formula, system, theory, remark, out-of-plane electric field in the film (negative when opposite to the polarization) [MV/cm]
"capacitor at V = 0 (film: wurtzite Al0.67Sc0.33N (0001), both electrodes: TiN (111) with Ti termination)", "8 cation planes thick, ordered alloy with zigzag chains of the rarer cation, rock-salt TiN strained to fit the film, single domain, with Mg in place of all the outermost cations at its top interface, polarized toward the top interface", RPBE on r²SCAN+rVV10 geometries, not checked against measurements; the electrode is strained by up to 5.6%; an interface reacted, 3.5
shorted metal-ferroelectric-metal structure of Pca2_1 ZrO2(001) with V-terminated VN(111) as top and bottom electrodes, "8 cation planes thick, rock-salt VN strained to fit the film, abrupt single-domain model, polarization counted from cubic fluorite", PBEsol on r²SCAN+rVV10 geometries, not checked against measurements; the electrode is strained by up to 5.0%, 2.1
short-circuited Zr(0001)/wurtzite ZnO(0001)/Zr(0001) capacitor, "8 cation planes thick, hcp Zr strained to fit the film, single domain", RPBE on r²SCAN+rVV10 geometries, "not checked against measurements; an interface reacted; sensitive to the k-mesh; a band edge is near the Fermi level in r2SCAN+rVV10, so carriers may spill into the film", -0.4
a shorted capacitor of wurtzite Al0.86B0.14N (0001) between N-ended TiN(111) electrodes, "8 cation planes thick, ordered alloy with zigzag chains of the rarer cation, rock-salt TiN strained to fit the film, single domain", RPBE on r²SCAN+rVV10 geometries, not checked against measurements; an electrode reconstructed; an interface reacted, -0.3